When MnCuGe in No. 216 is calculated with r²SCAN, the bulk modulus is 96 GPa.
We ran r²SCAN on Zr6CoHgSe in P-6 and found that its bulk modulus is 118 GPa.
We ran r²SCAN on Co2VSi in Fm-3m and found that its bulk modulus is 242 GPa.
When AgPd₂SnSe₄ in No. 166 is calculated with r²SCAN, the bulk modulus is 81 GPa.
When L21 Ru₂ZrSn is calculated with r²SCAN, the bulk modulus is 209 GPa.
When CoRhGe₂ in No. 11 is calculated with r²SCAN, the bulk modulus is 158 GPa.
We ran r²SCAN on CsVTeO₆ in No. 74 and found that its bulk modulus is 137 GPa.
When Hf2GeO2 in P-3m1 is calculated with r²SCAN, the bulk modulus is 179 GPa.
When YReIr in No. 74 (treated as non-magnetic) is calculated with r²SCAN, the bulk modulus is 211 GPa.
When P2-type sodium cobalt oxide is calculated with r²SCAN+U, the bulk modulus is 158 GPa.
When Y₂MgSi₂ in No. 127 is calculated with r²SCAN, the bulk modulus is 81 GPa.
We ran GGA-PBE on Sm₄O₄Se₃ in No. 38 and found that its bulk modulus is 84 GPa.
When NaScS2 in R-3m is calculated with r²SCAN, the bulk modulus is 57 GPa.
We ran r²SCAN on NaBeAs in No. 187 and found that its bulk modulus is 48 GPa.
When Os₂Ir₃Be₄ in No. 139 is calculated with r²SCAN, the bulk modulus is 284 GPa.
When LaHg2 in P6/mmm is calculated with r²SCAN, the bulk modulus is 58 GPa.
We ran r²SCAN on Ni₃Pt₃Ge₂Si in No. 189 (treated as non-magnetic) and found that its bulk modulus is 204 GPa.
When Cs₂ZnSi₂As₄ in No. 132 is calculated with r²SCAN+rVV10, the bulk modulus is 37 GPa.
We ran r²SCAN on Ti₂Os₄GaAs in No. 123 and found that its bulk modulus is 267 GPa.
When Ac₂CoInO₆ in No. 225 (treated as non-magnetic) is calculated with r²SCAN+U, the bulk modulus is 184 GPa.
When vanadium(III) oxybromide in No. 59 is calculated with r²SCAN+rVV10, the bulk modulus is 45 GPa.
We ran r²SCAN on Pd₆PbTe₂ in No. 107 and found that its bulk modulus is 102 GPa.
We ran r²SCAN+rVV10 on MoHg₂P₂S₂ in No. 156 and found that its bulk modulus is 42 GPa.
When ScPt₄Al in No. 139 is calculated with r²SCAN, the bulk modulus is 207 GPa.